DFT results

Na4RuH6 in R-3c, Re substituting for Ru, 1 in 4 by DFT-PBEsol => net spin magnetization integrated over the cell 1 μ_B, max. atomic spin moment ms 0.407 μ_B
GeSi₅C₅Sn in Pm, #6, P dopant on a Sn site (PSn), substituted fraction x = 1/4 by DFT-PBEsol => substitutional energy -1.0 eV
Pd4AuSn in C2/m, (010) surface, 7.9 Å film by DFT-PBEsol => DOS near EF (about ±0.2 eV) 0.558 states/eV per atom
CdAg₂GeSe₃Te in Amm2, #38 by hybrid DFT (HSE06) (remark: doubtful: it includes the strain energy of another functional's geometry) => E_f -0.3 eV per atom
LaYAgCu, (110) film, about 8 Å thick, with Cd for the outermost Ag by DFT (r2SCAN) => WF 3.3 eV
Ti₆C₃O₂ in C2/m, #12 by DFT (r2SCAN) => average distance between O and its 6 nearest neighbours 2.165 angstrom
Pd₂Co in I4/mmm, #139, (001) facet, slab thickness = 16.6 Å by DFT (r2SCAN) => average nearest-neighbor distance 2.610 angstrom, separation of the film's two opposite outermost atomic planes 14.85 angstrom, shortest interatomic distance 2.591 angstrom
Pt2Zn4AlSi, (11-20) film, about 10 Å thick (on the ordered crystal's own axes), with Rh for the outermost Pt by hybrid DFT (HSE06) => theoretical bandgap 0.0 eV
Al₂PAs in C222, #21, Ge dopant on an As site (GeAs) (site 1 of 2), substituted fraction x = 1/12 by DFT-PBEsol => substitutional energy 2.0 eV
Al₂Ru in I4/mmm, #139, Sb dopant on a Ru site (SbRu), substituted fraction x = 1/9 by r2SCAN+rVV10 (remark: doubtful) => net spin magnetization integrated over the cell 0.002 μ_B, max. atomic spin moment ms 0.001 μ_B
TlY₂RbS₄ in P6̄m2, #187, (112̄0) facet, slab thickness = 8.0 Å by hybrid DFT (HSE06) => ionization potential 5.0 eV
rutile VO2 in P42/mnm by PBEsol+DMFT => largest local d moment surviving at long times in the paramagnet 0.643 μ_B, maximum instantaneous local moment of a d shell 1.574 μ_B, quasiparticle mass renormalisation 1.991